Calculated properties

When the reaction O-H* + Ru(cymene)(chd) → O-Ru(chd)(cymene·H)* (Ru(cymene)(chd) = (1,3-cyclohexadiene)(p-cymene)ruthenium) at a full inhibitor layer of bis(dimethylamino)dimethylsilane (bound by SiMe2(NMe2)2 + H* → SiC4H12N* + C2H7N; 0.7 per nm²) on methylated a-SiO2 (SiOCH model) with 2.8 Si-CH3 and 1.4 OH per nm² (1.45 nm² supercell, gas pressure 10 Pa) is calculated with transition-state theory on r²SCAN+rVV10 (remark: not checked against measurements; an unconfirmed saddle; one patch of a glass that a learned potential made; the product can fall back, so it assumes a further step that takes 1 s; the slab may have a lower form; with estimated vibrations), the log10(r_net / s⁻¹) per site at 150 °C, competing reactions neglected is -20.7, the log10(r_net / s⁻¹) per site at 250 °C, competing reactions neglected is -19.8 and the log10(r_net / s⁻¹) per site at 350 °C, competing reactions neglected is -19.3.